[DFT-r2SCAN] NiAs-type NbS(10-10) surface, 14.1 Å film: work function = 4.1 eV
[DFT-r2SCAN] L12 TaRh3, Pt at the Ta position, 1 in 8: density of states within about 0.4 eV of the Fermi level = 0.748 states/eV per atom
[MS1] Zn2SiO5 (Imm2), Ga at the Si position, 1 in 4: net spin moment of the cell = 1 μB, largest spin moment on one atom = 0.199 μB
[DFT-HSE06] ZrRhCuIn, thin (110)-oriented layer, about 9 Å thick: calculated band gap = 0.0 eV
[DFT-PBEsol] MgCd5S2Se4 (R3), As at the Se position (next to 3 Cd and 1 Mg), 1 in 8: substitution energy = 2.3 eV
[DFT-r2SCAN] Mo7Ag (P4/mmm), neutral Mo-site vacancy (site 2 of 3), 32-atom cell: density of states within about 0.4 eV of the Fermi level = 0.828 states/eV per atom
[TASK] Al3PAs2 (Cmc21), (110) surface, 11.9 Å film: ionization potential = 5.9 eV
[MACE-MPA-0 (machine-learned potential)] Sc2Ni2Si (C2/c): volume = 15 Å³/atom